We ran r2SCAN meta-GGA on Ba2AuZn3 in Fmmm and found that its ε″ (interband, 0.5 eV) is 47, its ε″ (interband, 0.75 eV) is 44, its ε″ (interband, 1 eV) is 37, its ε″ (interband, 1.25 eV) is 30, its ε″ (interband, 1.5 eV) is 15 and its ε″ (interband, 2 eV) is 9.0.